Task: estimate the transition-state theory on rev-vdW-DF2//r2SCAN+rVV10 result for the reaction Zr(NMe2)4 → ZrC8H24N4* (in which the surface's N-Si bond parts; Zr(NMe2)4 = tetrakis(dimethylamido)zirconium) on amorphous Si3N4 with 4.3 NH2 and 4.3 NH per nm² (1.16 nm² cell, gas at 10 Pa) (remark: this method missed its lab check on sticking probabilities; its edge-sharing tetrahedra may be unusually reactive; one patch of a glass that a learned potential made; the slab has a lower form; with estimated vibrations).
Answer: log10 of the first-order rate constant for reaction of the adsorbed species, in s⁻¹, at 250 °C -1.8

Task: estimate the r2SCAN ΔSCF result for a Ga atom (neighbours O at 1.82, 1.82, 1.86 and 1.87 Å; nearest metal Zn at 3.05 Å; 2.47 Å from the defect) at interstitial H (charge +1; as a hydroxyl; nearest metals Ga at 2.5 Å, Zn at 2.5 Å, Zn at 2.5 Å, Zn at 2.6 Å and Ga at 3.0 Å) in amorphous InGaZnO4 (remark: not checked against measurements; a learned potential made the glass; without the cell's charged background, about 0.2 eV higher per unit of positive charge).
Answer: ΔEB(Ga 2p) with respect to the pristine-film Ga average 0.37 eV

Q: What does optB88-vdW//rev-vdW-DF2 give for SiH3SiH2 adsorbed on Mo(110) with a precoverage of 2.9 (CH3)3CN nm⁻² (1.75 nm² surface supercell) (remark: the same calculation in rev-vdW-DF2 missed its lab check on clean surfaces; an adsorbed state may be short-lived)?
A: The energy of formation from SiH4(g) and H2(g) is -2.03 eV.

Q: What does LAK on r2SCAN geometries give for an O atom (bonded to 3 In and 1 Ga at 1.87 to 2.44 Å) in amorphous indium gallium zinc oxide with an atomic ratio of In:Ga:Zn = 2:2:1 (quenched, defect-free, sample ID 4) (remark: such values missed their lab check; a learned potential made the glass)?
A: The electric quadrupole coupling constant C_Q of the O-17 nucleus is 2.45 MHz.